Calculated properties

* Ge2NdRh2(103) slab [I4/mmm, #139], top layer Rh, then Ge: r²SCAN work function 4.15 eV
* GeSiTi2(001) slab [P2_1/m, #11], top layer Ge, then Ti: r²SCAN work function 4.80 eV
* Ca5Ga3 [I4/mcm], (110) surface, ending in 2 Ca over Ca2Ga2: r²SCAN work function 2.86 eV
* beta-Ta(001) slab [P-42_1m, #113], top layer 11 Ta, then 4 Ta: r²SCAN work function 4.31 eV [observed: Ta (Im-3m): work function 4.15 eV (single crystal, (001) face)]
* FLa5N4(013) slab [Immm, #71], top layer half a plane of F, then La: r²SCAN work function 2.87 eV
* δ-Al3Ni2(10-10) slab, top layer NiAl, then NiAl: r²SCAN work function 4.37 eV
* BiHgN [P-1], (010) surface, ending in 4 N over Bi2Hg: r²SCAN+rVV10 work function 3.66 eV
* Ni2VSn [C2/m], (100) surface, ending in Ni over Sn and Ni: r²SCAN work function 3.94 eV